First-principles data

Formula; Space group; Method; Remark; ΔHf [eV atom⁻¹]
Hg₄MgSeTe₄; #44; PBEsol; -; -0.28
Ca4Hf3TiO11; Pm; HSE06; -; -3.23
MgSr₄Ba; #38; r2SCAN+SOC; doubtful: it includes the strain energy of another functional's geometry; 0.06
Pt₇Nb₆; #166; AM05; doubtful: it includes the strain energy of another functional's geometry; -0.48
Ag₃SiTe₄; #121; r2SCAN; doubtful: it includes the strain energy of another functional's geometry; -0.09
NiGe2P3; Cm; AM05; doubtful: it includes the strain energy of another functional's geometry; -0.12
GaPdTa₆; #200; LDA; doubtful: it includes the strain energy of another functional's geometry; -0.12
Ni₂Cu₆Ta; #12; MACE-MPA-0 (machine-learned potential); -; -0.01
TiTa₂Sr₃O₉; #164; revTPSS; -; -3.02
Au2CuSn; Fm-3m; SevenNet-0 (machine-learned potential); -; 0.01
Ru₃WNbTa; #99; TM; -; -0.10
CaInBr6; Fm-3m; PET-MAD-S 1.6 (machine-learned potential); -; -1.26
MnNiSn; Cmcm; PBEsol; -; -0.09
Ru₂CuAg₃; #38; OFR2; doubtful: it includes the strain energy of another functional's geometry; 0.57
Mg₅Cd₂S₄Se₃; #160; optPBE-vdW; doubtful: it includes the strain energy of another functional's geometry; -1.26
Hf₂BiKO₆; #38; r2SCAN+rVV10; doubtful: it includes the strain energy of another functional's geometry; -3.04